Calculated properties

Task: estimate the DFT-r2SCAN result for the Cl_C-Ga_Si complex in 4H-carborundum (4H polytype, -2 charge state, C site with 4 Si neighbors at 1.88–1.90 Å and Si site with 4 C neighbors at 1.88–1.89 Å) (remark: such values missed their lab check; the frozen core may make Si's shifts 10 to 20% too large).
Answer: initial-state Si 2p core-level shift ΔE_B with respect to the perfect crystal for the atom at 2.7 Å from the defect centre 0.31 eV, Si 2p binding energy shift from the defect-free crystal in the initial-state approximation, for one atom 3.1 Å from the defect centre (lower value of 2 site types at this distance) -1.29 eV, initial-state ΔE_B(Si 2p) w.r.t. perfect crystal (one atom at r = 3.1 Å from defect center, higher-valued of 2 site types at this r) -1.16 eV, initial-state Si 2p core-level shift ΔE_B with respect to the perfect crystal for the atom at 3.2 Å from the defect centre -0.71 eV and initial-state chemical shift of the Si 2p binding energy with respect to the defect-free host, averaged over 3 atoms located 3.8 Å from the center of the defect -0.52 eV